Computed values

| compound | system | functional | remark | integrated IR absorption intensity per cell, polarised along the surface normal [km/mol] |
|---|---|---|---|---|
| (0001) face of beta-Si3N4 carrying 6.0 NH2 sites and 6.0 NH sites per nm² | band of the rock of NH2 bonded to Si (the lower in wavenumber of 2 such; one mode per cell) at the reacting site after the step N-H* + HfCp(NMe2)3 → N-Hf(C5H5)(NMe2)2* + HNMe2, slab model with a cell area of 1.5 nm² | r2SCAN+rVV10 | not checked against measurements; the product may have lower forms; less sure, as it couples to atoms that were held | 5.1 |
| Si(110) with adsorbed H covering the rest of the surface | band of the antisymmetric Si-H stretch of SiH3 bonded to Ge (one mode per cell) at the reacting site before the step SiH3* → SiH* + H2(g) (at two bonded surface atoms (Ge-SiH3 and Ge-H)), slab model with a cell area of 1.3 nm² | DFT (PBEsol) | not checked against measurements | 0.1 |
| amorphous SiO2 surface model (OH coverage = 4.1 nm⁻²) | band of the symmetric Si-Cl stretch of Cl bonded to Si (mixed with the skeletal bend at SiH bonded to two Cl and O; one mode per cell) at the reacting site before the step O-SiHCl2* + H2O → O-SiHCl(OH)* + HCl (earlier: SiHCl3 binds at O-H and loses Cl as HCl), slab model with a cell area of 1.5 nm² | rev-vdW-DF2 | not checked against measurements; one small patch, and a learned potential made the glass; less sure, as it couples to atoms that were held | 0.0 |
| otherwise H-covered Ge(001)-2×1, with its top layer of Si | band of the bend of SiH bonded to Cl and two Ge (mixed with the wag of SiH2 bonded to two Ge; the lower in wavenumber of 2 such; one mode per cell) at the reacting site before the step Cl* + H* → HCl(g) (with both atoms from the first of two neighbouring top atoms that aren't dimerised (SiH-Cl and SiH-H); each site atom also has an outer H), slab model with a cell area of 2.6 nm² | DFT (PBEsol) | not checked against measurements | 0.0 |